Computed values

## bixbyite (Ia-3) In<sub>2</sub>O<sub>3</sub> with a hydroxylated (111) face carrying bridging OH at an areal density of 3.4 nm⁻², surface In atom (bonded to 5 O; 1.5 Å below the adsorbate-free surface's top heavy atom) beside the adsorbed product of the step O-H* + Si2Cl6 → O-Si(SiCl3)Cl2* + HCl (SiCl3 = trichlorosilyl), surface concentration Γ = 0.56 nm⁻²
r²SCAN+rVV10 results
remark: the product may have lower forms
minimum In–O bond length: 2.09 Å
length of the longest indium–oxygen bond: 2.27 Å